Simulation summary

crystal; functional; remark; migration energy of the substitutional germanium–copper vacancy complex along [1-10] [eV]; migration energy of the substitutional germanium–copper vacancy complex along [11-2] [eV]
Ge diffusion along the Σ3 (111)[1-10] symmetric tilt grain boundary in fcc Cu; DFT (PBEsol); the same calculation in r2SCAN missed its lab check; 0.83; 0.83